DFT results

Calculations on monolayer GaInSe₂Te in the α-In₂Se₃ structure (bottom to top: Se-Ga-Te-In-Se) (uniform switching at fixed lattice from fourfold-below, sixfold-above, s = path length summed over all atoms, polar form having its fourfold metal below) with r²SCAN+rVV10 (remark: not checked against measurements; rough, as the gap is nearly or fully closed) yield an electrostatic potential difference at s = 2.45 Å (top vacuum minus bottom vacuum) of -0.12 V, an electrostatic potential difference at s = 2.75 Å (top vacuum minus bottom vacuum) of 0.03 V, an electrostatic potential difference at s = 3.14 Å (top vacuum minus bottom vacuum) of 0.28 V, an electrostatic potential difference at s = 3.49 Å (top vacuum minus bottom vacuum) of 0.58 V, an electrostatic potential difference at s = 3.87 Å (top vacuum minus bottom vacuum) of 0.88 V and an electrostatic potential difference at s = 4.23 Å (top vacuum minus bottom vacuum) of 0.99 V.